{"compound": "BaB2S4", "space_group": "Cc", "method": "HSE06@PBE", "calculated largest energy gap near the Fermi level [eV]": 3.627, "calculated energy gap between occupied and unoccupied states [eV]": 3.627}
{"compound": "ordered Hf0.5Ti0.5S2", "space_group": "P2/m", "system": "sheet, 2-layer", "method": "PBE+D3(BJ)", "calculated VBM–CBM gap [eV]": 0.30}
{"compound": "Hf3C2N", "space_group": "Immm", "system": "(001) facet, 4.9 Å thick layer", "method": "DFT (PBEsol)", "mean nearest-neighbour distance [Å]": 2.241, "film thickness (nucleus to nucleus) [Å]": 3.183, "minimum distance between any two atoms [Å]": 2.211}
{"compound": "CsRb2Ga9", "space_group": "I-4m2", "method": "rSCAN", "remark": "doubtful: it includes the strain energy of another functional's geometry", "mixing energy relative to RbGa3 and CsGa3 in the I-4m2 structure [meV per atom]": 3.446}
{"compound": "ordered Mg0.5Zn0.5O", "space_group": "P3m1", "method": "r2SCAN meta-GGA", "calculated VBM–CBM gap [eV]": 2.31, "experimental value": "Mg0.5Zn0.5O (alloy): band gap 4.5 eV (film, metastable solid solution)"}
{"compound": "hexagonal close-packed Os", "system": "(10-10) facet, 14.2 Å thick layer", "method": "DFT (PBEsol)", "work function [eV]": 5.23, "experimental value": "work function 5.34 eV (single crystal, (10-10) face)"}
{"compound": "Cs2KRbS6", "space_group": "Cm", "system": "(010) surface, 15.3 Å film", "method": "DFT (PBEsol)", "E_vac − E_VBM [eV]": 4.47}
{"compound": "ordered Ta0.8Nb0.2C", "system": "(100) film, parent-cubic {211} orientation, thickness of about 9 Å, with replacement of the outermost tantalum by hafnium", "method": "DFT (PBE)", "work function [eV]": 3.71}